Task: estimate the DFT-r2SCAN result for Sr₂HfBiO₆ [C2/m].
Answer: mean distance from Sr to its 5 nearest neighbours 2.586 Å

Q: What does DFT-PBEsol give for strontium monoaluminate [C2]?
A: The mean distance from Sr to its 5 nearest neighbours is 2.572 Å.